Simulation summary

Formula; Space group; System; Method; Remark; Result
gaseous SbOF3⁺; -; doublet, cation of: trifluorooxoantimony; ωB97X-D3(BJ); -; "r(Sb-O) 1.914 angstrom; center–ligand internuclear distance R(Sb–F) 1.818 angstrom; min ∠F-Sb-F 107 °; largest F–Sb–F bond angle 110 °; smallest F–Sb–O bond angle 110 °; largest F–Sb–O bond angle 114 °"
bare TiN(100); -; W atom (bonded to 6 F, and to N of the surface) of intact adsorbed WF6, coverage 0.86 per nm²; RPBE ΔSCF on r2SCAN+rVV10 geometries; "its lab check passed, but had no case like this; its calibration, in a metal, may not carry over; less sure for a transition metal in a compound"; BE(W 4f7/2) relative to the Fermi edge with single-line experimental calibration 33.70 eV
the reaction SiHCH2CHCH2* → CH2CHCH2* + SiH* on Ni/Si-terminated NiSi(111); -; -; optB88-vdW//rev-vdW-DF2; "the same calculation in rev-vdW-DF2 missed its lab check; the surface itself rearranges"; forward activation barrier from the adsorbed reactant 0.88 eV
intact Hf–O bond near the amorphous HfO2/amorphous In2O3 interface; -; 2.0 Å into the amorphous HfO2 from interface 1, total charge 0, reaction: among the atoms of Hf-O + HF, a step that breaks O-H and forms O-H; r2SCAN + harmonic transition-state theory; "one path at one site in one model; a more direct path may be much lower; only H's modes are counted; no tunnelling; not checked against measurements"; "forward H/D kinetic isotope effect at 125 °C 1.5; forward H/D kinetic isotope effect at 400 °C 1.4; reverse H/D kinetic isotope effect at 125 °C 1.4; reverse H/D kinetic isotope effect at 400 °C 1.4"
bare (111)-oriented rhodium surface; -; "Ga atom (in CH3Ga; bonded to C, and to 3 Rh of the surface) of reacted GaMe3 (split into CH3Ga (on Rh) and 2 × CH3 (on Rh)), surface coverage 1.01 nm⁻²"; r2SCAN ΔSCF on r2SCAN+rVV10 geometries; "its lab check passed, but had no case like this; its calibration, in a metal, may not carry over; other products may be lower"; BE(Ga 2p3/2) relative to the Fermi edge with single-line experimental calibration 1116.10 eV
an O vacancy near the interface of HfO2/SiO2 on Si0.75Ge0.25(001) strained to Si; -; 2.2 Å into the amorphous SiO2 from interface 1, the upper (001) face of Si0.75Ge0.25 against SiO2, at a site bonded to 2 Si; HISS; "one site in one model; shallow levels aren't counted"; stable charge state for EF from EV to EC in Si0.75Ge0.25 0.00 e
MoP; P-6m2; Co on P's site, rich limits set by the pure elements or spontaneous vacancies, ignoring other compounds; r2SCAN; not checked against measurements; "defect formation energy of dissolved Co, Mo-rich chemical potentials, bulk Co reference 1.83 eV; defect formation energy of dissolved Co, P-rich chemical potentials, bulk Co reference 3.24 eV"
diffusion of the Al self-interstitial along the Σ7 (321)[-111] symmetric tilt grain boundary in CsCl-type NiAl; -; -; PBEsol; "not checked against measurements; the defect's lowest form includes an antisite, and might come apart"; E_seg relative to the same defect in bulk NiAl (negative = bound) -3.92 eV
[Zn(HO2)2(H2O)3] in water; -; "trigonal bipyramidal, singlet, ligand bound by 2 O, protonated at O ×2; ligand, in any protonation state: peroxide"; ωB97M-V/SMD//B3LYP-D4 with no outer waters; -; "orbital energy of the HOMO -9.344 eV; lowest unoccupied MO energy (orbital may be spatially diffuse) 0.687 eV; continuum-model energy of solvation -177.2 kJ/mol; magnitude of the dipole moment 10.37 D"
the gas-phase dissociative ionization e⁻ + MeSO3H → CH3SO3 + H⁺ + 2 e⁻; -; parent molecule: methanesulfonic acid; CCSD(T)//ωB97X-D3(BJ); not checked against measurements; minimum energy thermochemically required for the reaction at 0 K 18.23 eV
gas-phase reaction LaMe3 → LaMe2 + Me; -; -; r2SCAN-D4//PBE0-D3(BJ); not checked against measurements; enthalpy of bond dissociation at 298 K 239.7 kJ/mol
one Pt atom on free-standing monolayer h-BN with a six-atom hole (one ring) whose 6 rim atoms each carry one H; -; relaxed adsorption geometry; r2SCAN+rVV10; this method missed its lab check; perpendicular distance from the mid-plane of the sheet 2.02 angstrom
wurtzite AlN containing 41.7 at.% scandium relative to total cations; -; (0001) film, biaxial strain ε = -1%, one quasi-random cation arrangement in an Al28Sc20N48 cell; PBEsol; the same calculation in r2SCAN+rVV10 missed its lab check; "in-plane optical dielectric constant (perpendicular to c) 5.57; high-frequency relative permittivity ε∞ along c 5.90"
gaseous TaCl2Br⁺; -; cation of: bromodichlorotantalum; ωB97M-V//ωB97X-D3(BJ); -; ground-state spin multiplicity (2S + 1) 2
wurtzite GaN; No. 186; Pb(Ga) center, charge state +1, free-carrier scattering neglected, defect concentration 1 × 10²⁰ cm⁻³, directionally averaged; HSE06 (partly with r2SCAN force constants) + T-matrix and Boltzmann transport; "the same calculation in r2SCAN missed its lab check on dopants that give free carriers; the defect's scattering is probably a little low; from a small supercell, whose images affect the defect strongly"; phonon thermal conductivity at room temperature with defect-induced force-constant changes but no mass difference 188 W/m-K
amorphous 2:1:2 indium-gallium-zinc oxide; -; "Zn atom (with a share of the trapped electrons; neighbours O at 2.02, 2.07 and 2.08 Å; nearest metal Zn at 2.51 Å; 1.6 Å from the defect) at an O vacancy (charge 0; the missing O was bonded to 2 In and 2 Zn; nearest metals Zn at 1.6 Å, Zn at 1.7 Å, In at 1.9 Å, In at 2.6 Å and Ga at 3.4 Å)"; HSE06 ΔSCF on r2SCAN geometries; "not checked against measurements; a learned potential made the glass"; ΔBE(Zn 2p) relative to the Zn mean in the defect-free film 0.21 eV